Calculated properties

| crystal | space group | case | theory | remark | result |
|---|---|---|---|---|---|
| BaCdAsF | P4/nmm | - | PBE | - | average electron effective mass 0.25 m_0 |
| Ni-Sn-Bi compound Ni3Sn2Bi2 | Cm | - | PET-OMat-S (machine-learned potential) | - | V/N 19.7 Å^3/atom |
| NbOS | - | sheet, two layers, turned 180°, O over S | PBE+D3(BJ) | - | computed band gap 0.00 eV |
| CrMoN2 (chromium molybdenum nitride) | P3m1 | 2 + 2 superlattice | PBE | - | electronic DOS in a window of about ±0.4 eV centered on the Fermi energy 0.541 states/eV per atom |
| Ni2PtPdCo2Fe2 | Pmmm | 1 + 1 superlattice | PBEsol | - | net magnetization 1.38 μB per atom |
| Bi2Te2S | - | two-dimensional crystal, two layers, parallel, Te over Te | HSE06@PBE | - | computed band gap 1.21 eV |
| TaSe2 (tantalum selenide) | - | two-dimensional crystal, two layers, parallel, Se over Se | PBE+D3(BJ) | - | work function 5.39 eV |
| Fe2Pt4CuNi | P4/mmm | 1 + 1 superlattice | RPBE | not the ground state; doubtful: it includes the strain energy of another functional's geometry | ΔE_f -0.20 eV/atom |
| NaAgCl2 (sodium silver chloride) | P4/mmm | 1 + 1 superlattice | PBEsol | - | mass per unit volume 4.023 g/cm³; mean nearest-neighbour distance 2.745 Å; a 3.894 Å; lattice parameter c 5.491 Å; avg. distance from Na to its 6 NNs 2.751 Å; avg. distance from Ag to its 6 NNs 2.751 Å |
| Li4Ag2BiSb (lithium silver bismuth antimonide) | P-4m2 | 1 + 1 superlattice | PET-OMat-S (machine-learned potential) | - | incompressibility 42 GPa |
| InAlSb2 | R3m | - | PBE+D3(BJ) | - | ΔE_f -0.06 eV/atom |
| ordered Hg0.5Zn0.5S | P6_3mc | - | PET-OMat-S (machine-learned potential) | - | elastic stiffness coefficient c44 22.95 GPa |
| ZrHf2CBN | Pc | 2 + 2 superlattice | PBEsol | - | V/N 12.5 Å^3/atom |
| LiCdB2 (lithium cadmium boride) | P-6m2 | 1 + 1 superlattice | PET-OMat-S (machine-learned potential) | - | max. Γ phonon freq. (computed cell) 1295 cm-1 |
| Pb4GeCSn2 | P-4m2 | 2 + 2 superlattice | PET-OMAD-S (machine-learned potential) | doubtful: it relaxed to a cell whose proportions differ from the given one's by over 8% | V/N 30.9 Å^3/atom |
| GeBrI | - | sheet | PBE | - | computed E_g (direct) 2.784 eV |